Computed values

When a H_i (q = 0) center in trigonal ordered In0.5Al0.5N (P3m1) (36-atom cell) is calculated with PBE+D3(BJ), the calculated gap between filled and empty levels is 0.000 eV.
When TiVSi2 (Immm) is calculated with PBEsol, the lattice constant a is 3.423 Å, the lattice constant b is 4.237 Å, the lattice constant c is 7.442 Å, the density is 4.769 g/cm³, the mean distance to the nearest neighbour is 2.521 Å and the shortest distance between two atoms is 2.514 Å.